Simulation summary

Y2TaNbO8 (P2) | GGA-PBEsol | avg. distance from Y to its 6 NNs 2.312 Å